## TiRuNiIr [P4mm]
DFT-PBEsol results
ΔEf: -0.2 eV per atom

## Tl2PbSnF6 [P4/mmm]
DFT-PBEsol results
ΔEf: -1.9 eV per atom